First-principles data

We ran r2SCAN on the (100) surface plane of zinc diphosphide (space group Pna21, #33) (18.4 Å thick) and found that its surface energy per unit area is 0.61 J/m2.
We ran HSE06 on neutral Va_Sb (site 1 of 2) in ordered InAs0.4Sb0.6 (space group C2/m, #12) (supercell of 30 atoms) and found that its density of electronic states g(E) within roughly 0.4 eV on either side of the Fermi level is 0.369 states/eV per atom.
When the (110) surface plane of V2TaNb2C5 (space group C2/m, #12) (11.6 Å thick) is calculated with r²SCAN+rVV10, the surface energy per unit area is 3.49 J/m2.
When Ag5Cu (space group P-3m1, #164) is calculated with optPBE-vdW (remark: doubtful: it includes the strain energy of another functional's geometry), the enthalpy of formation is 0.05 eV/atom.
We ran r²SCAN+D4 on the (110) surface of NaO2 (space group Pa-3) (7.7 Å film) and found that its electron affinity χ is 3.07 eV.
When the (10-11) surface plane of Pt2Ag3 (space group R-3m, #166) (7.2 Å thick) is calculated with HSE12s, the density of electronic states g(E) within roughly 0.2 eV on either side of the Fermi level is 0.379 states/eV per atom.
When the (001) surface plane of BaCrS2 (space group P4/nmm, #129) (9.0 Å thick) is calculated with r2SCAN, the density of electronic states g(E) within roughly 0.2 eV on either side of the Fermi level is 0.124 states/eV per atom, the spin polarization near EF is 99.96 % and the maximum site-projected spin moment is 3.450 μB.
We ran r²SCAN+SOC on BaZnInGa2 (space group Imm2) and found that its average volume per atom is 23.8 Å^3/atom.
When Ge_In (site 2 of 2) in In2Al2BAs5 (space group R3m, #160) (on 1 of 8 sublattice sites) is calculated with r2SCAN (remark: doubtful), the energy of substitution is 1.01 eV.
We ran r²SCAN-L on O_N (next to 3 Nb and 3 V) in Hf2NbVN4 (space group P3m1, #156) (on 1 of 16 sublattice sites) and found that its density of electronic states g(E) within roughly 0.4 eV on either side of the Fermi level is 0.402 states/eV per atom.
When the (11-20) surface plane of Y3PdAg2 (space group P-3m1, #164) (7.5 Å thick) is calculated with HSE06 (remark: doubtful: it includes the strain energy of another functional's geometry), the surface energy per unit area is 1.05 J/m2.
We ran PBEsol on a neutral Al-on-Nb antisite in NbMnFeAl (space group F-43m) (32-atom cell, from the pure elements) and found that its formation energy is 0.31 eV.